First-principles data

[DFT-HSE06] α-triphosphorus pentanitride (C2/c), (20-1)-oriented surface, top layer a half layer of P, then P and N, from the bulk band edges: E_vac − E_CBM = 2.0 eV
[PBE0] monoclinic ZrO2 (P21/c), Nb on Zr's site next to Sr on Zr's site: (1-/2-) double acceptor level above the valence band = 4.60 eV, (2-/3-) triple acceptor level above the valence band = 5.24 eV
[r2SCAN+rVV10] Cd₄Te₃S (Pmn2₁), (010)-oriented surface, top layer Cd₂Te₂, then CdS: filled surface-state level above Ev = 0.13 eV, azimuthally averaged tensile surface stress = 0.3 N/m
[r2SCAN+rVV10 with HSE06 band edges] Mg₄Te₃S (Pmn2₁), Al atom occupying a Mg lattice site, Wyck. 2a, frac. coords. 0 0.83 0.45, most defect-favoring growth limit: defect formation energy of the +1 charge state for EF at the valence band edge = -1.62 eV, defect formation energy of the -1 charge state for EF at the valence band edge = 4.15 eV